First-principles data

quartz (silicon dioxide) (space group No. 154), As_Si-C_O pair, charge -1, atom: Si with 3 O at 1.62 to 1.66 Å and 1 C at 1.77 Å, 1.7 Å from the defect; r²SCAN; Si Bader charge q (ground state): 3.10 e; defect-induced change in the Bader charge on silicon: -0.13 e